Simulation summary

We ran r2SCAN and r2SCAN+rVV10 on ZnIn2Te2Se2 (P1) and found that its optical permittivity ε_opt is 7.89, its ionic permittivity is 3.22, its refractive index n is 2.81, its birefringence δ is 0.113, its electronic zero-frequency reflectivity R(0) is 0.226 and its electronic polarizability is 35.0 Å³ per formula unit.

We ran r²SCAN on NaMg(SO4)F·2H2O (P21/m) and found that its optical permittivity ε_opt is 2.23, its ionic permittivity is 3.69, its refractive index n is 1.49, its birefringence δ is 0.021, its electronic zero-frequency reflectivity R(0) is 0.039 and its electronic polarizability is 9.38 Å³ per formula unit. In the lab, NaMg(SO4)F·2H2O (P21/m) shows a refractive index of 1.476 (uklonskovite, at 589 nm, least principal value).

When In2Se2S (C2/m) is calculated with HSE, the optical permittivity ε_opt is 6.60, the refractive index n is 2.57, the birefringence δ is 0.310, the electronic zero-frequency reflectivity R(0) is 0.193 and the electronic polarizability is 21.1 Å³ per formula unit.

We ran r2SCAN and r2SCAN+rVV10 on MoW2Se2S4 (P-6m2, no. 187) and found that its optical permittivity ε_opt is 10.9, its ionic permittivity is 0.12, its refractive index n is 3.30, its birefringence δ is 1.455, its electronic zero-frequency reflectivity R(0) is 0.286 and its electronic polarizability is 32.1 Å³ per formula unit.